Simulation summary

Zn<sub>Ga</sub> in Co<sub>3</sub>GaAl<sub>3</sub> (R-3m) (1 out of 4) was studied in PET-OMat-S (machine-learned potential), where its substitution energy equals 0.3 eV.
the (010) LaCo<sub>2</sub>Ga<sub>5</sub> surface (Immm) (10.2 Å slab) was studied in HSE03, where its density of states within about 0.2 eV of the Fermi level equals 0.397 states/eV per atom.
Within DFT-PBEsol, a neutral Te vacancy (site 5 of 8) in CdZnTe2 (R3m) (48-atom cell, from the pure elements) is found to have a defect formation energy of 2.4 eV.
The (100) surface of Pt2GeSn (Pmmn) (6.0 Å film) was studied in DFT-r2SCAN, where its mean distance to the nearest neighbour equals 2.540 Å, its distance between the film's outermost nuclei equals 4.093 Å and its shortest distance between two atoms equals 2.467 Å.
Within DFT-HSE06, the (010) Sc<sub>6</sub>IrAg<sub>5</sub> surface (Cmmm) (7.1 Å slab) is found to have a work function of 3.7 eV.
Within DFT-HSE06, a (100) thin film of Ti<sub>2</sub>Pd<sub>2</sub>In (thickness: approx. 11 Å, indexing: ordered cell, substitution: Pt for outermost Pd) (remark: doubtful: the cells may be in different spin or electronic states, so their differences needn't come from the stated change) is found to have a net moment of 0.3 μB/atom.
Within r²SCAN+rVV10, neutral V<sub>F</sub> (site 1 of 3) in InCrGaF<sub>6</sub> (C2) (27 atoms/cell) is found to have a theoretical widest gap near the Fermi level of 0.880 eV and a theoretical gap between filled and empty levels of 0.880 eV.
Within DFT-r2SCAN, Zn<sub>Co</sub> in hexagonal tricobalt nitride (1 out of 18) is found to have a density of states within about 0.4 eV of the Fermi level of 0.818 states/eV per atom, a spin polarisation near the Fermi level of -56.84 %, a net spin moment of the cell of 19.95 μB and a largest spin moment on one atom of 1.399 μB.
Within MS-B86bl, Au<sub>9</sub>Cu (P2/m) is found to have a density of states within about 0.4 eV of the Fermi level of 0.279 states/eV per atom.
Within DFT-r2SCAN, Ag<sub>Mg</sub> (12-fold site) in Mg<sub>9</sub>LaGa<sub>3</sub> (P-1) (1 out of 18) is found to have a density of states within about 0.4 eV of the Fermi level of 0.357 states/eV per atom.
Se<sub>Ge</sub> (site 1 of 2) in germanium disulphide (Fdd2) (1 out of 12) was studied in vdW-DF-C09 (remark: doubtful: it includes the strain energy of another functional's geometry), where its substitution energy equals 2.1 eV.
Within WC, a (101) thin film of Ta<sub>2</sub>Al (around 10 Å in thickness) is found to have a density of states within about 0.2 eV of the Fermi level of 0.837 states/eV per atom.
the (11-20) CaZnSbH surface (R-3m) (8.6 Å slab) was studied in MACE-MPA-0 (machine-learned potential), where its surface energy equals 0.5 J/m2.
The (010) surface of cotunnite HfO2 (Pnma) (8.2 Å film) was studied in HISS+SOC, where its electron affinity equals 2.6 eV. As measured, HfO2 (phase not stated) has an electron affinity of 2.7 eV.
Within HISS, the (100) surface of KEuPdO3 (C2/m) (18.9 Å film) is found to have an ionization energy of 4.5 eV.
ZrPtNi<sub>2</sub>Pd<sub>2</sub> (Imm2) was studied in DFT-HSE06, where its bulk modulus equals 203 GPa.
the (010) MgCdS<sub>2</sub> surface (Pna2<sub>1</sub>) (12.2 Å slab) was studied in DFT-HSE06, where its theoretical smallest direct gap equals 3.537 eV.
Within r²SCAN+rVV10, Cr<sub>Cu</sub> (4-fold site) in alpha-copper(II) orthovanadate (1 out of 6) (remark: doubtful: the moment doesn't fit the electron count, so bands are partly filled on this k-mesh) is found to have a net spin moment of the cell of 8.89 μB and a largest spin moment on one atom of 3.093 μB.
Within PET-OMAD-S (machine-learned potential), Lu<sub>Sc</sub> in Sc<sub>2</sub>PdAu (P4/mmm) (1 out of 16) is found to have a substitution energy of 0.0 eV.
Neutral V<sub>Al</sub> in CaPtZnAl<sub>2</sub> (I4mm) (25-site supercell, all Δμ = 0 relative to the elemental phases) was studied in DFT-HSE06 (remark: doubtful: it includes the strain energy of another functional's geometry), where its defect formation energy equals 1.8 eV.
Pb<sub>Cr</sub> in A15 Cr<sub>3</sub>Ge (1 out of 24) was studied in PBEsol+DMFT, where its largest lasting moment of a d shell in the paramagnet equals 0.436 μB and its largest instantaneous moment of a d shell equals 2.026 μB.
Within mBEEF, BeHg3Te4 (Amm2) is found to have an energy of formation of -0.3 eV/atom.
Within DFT-r2SCAN, neutral V<sub>Ni</sub> in CaNi<sub>4</sub>Sb<sub>2</sub> (P4<sub>2</sub>/mnm) (28 atoms/cell) is found to have a density of states within about 0.4 eV of the Fermi level of 0.850 states/eV per atom.
Neutral V<sub>Nb</sub> (site 2 of 2) in Nb<sub>4</sub>AuZnC<sub>2</sub> (P-6m2) (32-site supercell, all Δμ = 0 relative to the elemental phases) was studied in DFT-HSE06 (remark: doubtful: it includes the strain energy of another functional's geometry), where its defect formation energy equals 4.1 eV.
Within r²SCAN-L, neutral V<sub>Ba</sub> in Ba<sub>2</sub>MgAl<sub>7</sub> (P-4m2) (30 atoms/cell) is found to have a density of states within about 0.4 eV of the Fermi level of 0.352 states/eV per atom.
Within r²SCAN+SOC, Cd<sub>In</sub> in Mg<sub>6</sub>RhIn<sub>2</sub> (P31m) (1 out of 12) (remark: doubtful) is found to have a density of states within about 0.4 eV of the Fermi level of 0.352 states/eV per atom.
Neutral V<sub>Si</sub> in Sr<sub>2</sub>CaPt<sub>7</sub>Si<sub>2</sub> (C2/m) (36 atoms/cell) was studied in DFT-PBEsol, where its density of states within about 0.4 eV of the Fermi level equals 0.344 states/eV per atom.
B substituting for Be in BeSnPAs (Cc) (1 in 8) was studied in OFR2 (remark: doubtful: it includes the strain energy of another functional's geometry), where its substitution energy equals 1.6 eV.
Within DFT (LDA), CeSnS<sub>4</sub> (P4/mmm) is found to have a theoretical band gap of 0.0 eV.
The (100) surface of RbLiO (Pnma) (9.7 Å film) was studied in WC (remark: doubtful: it includes the strain energy of another functional's geometry), where its surface energy equals 0.5 J/m2.
Within DFT-PBEsol, neutral V<sub>N</sub> (site 2 of 3) in Ga<sub>6</sub>N<sub>3</sub>P<sub>2</sub>As (Pm) (24 atoms/cell) is found to have a density of states within about 0.4 eV of the Fermi level of 0.133 states/eV per atom.
M-yttrium orthotantalate (C2/c) was studied in DFT-r2SCAN, where its bulk modulus equals 164 GPa.